Simulation summary

Compound & Space group & Case & Theory & Calculated E$_{g}$ [eV] \\
\hline
Au3Ag4 & Immm & (010) surface, 4.1 Å film & r2SCAN meta-GGA & 0.0 \\
Sc$_{2}$TiZn$_{6}$ & No. 191 & (10-10)-oriented surface, 12.8 Å thick film & HSE06 hybrid DFT & 0.0 \\
Ag$_{2}$HgSiS$_{4}$ & No. 31 & - & evGW0@r2SCAN & 1.7 \\
PtSbSe & P3m1 & (11-20) surface, 11.7 Å film & HSE06 hybrid DFT & 0.0 \\